DFT results

| crystal | space group | system | functional | remark | result |
|---|---|---|---|---|---|
| YbTlF3 | Pm-3m | constrained to the CsYbF3 lattice | PBEsol | 4f levels left out | calculated band gap E_g 4.26 eV |
| GaVO2 | R-3m | - | PBEsol+DMFT | - | max. long-lived d moment (PM state) 1.008 μB; maximum short-time (τ = 0) d-shell moment 1.885 μB; m*/m_band 2.473 |